DFT results

r²SCAN predicts that platinum at the iron position (Pt_{Fe}) in D019 Fe3Ga [P63/mmc, No. 194] (8.33% Pt) has a lattice parameter along the a axis of 5.212 angstrom, a lattice parameter c of 4.255 angstrom, an avg. dopant–NN distance (12 neighbors) of 2.626 angstrom and a ΔV_atom/V_atom of 3.017 %.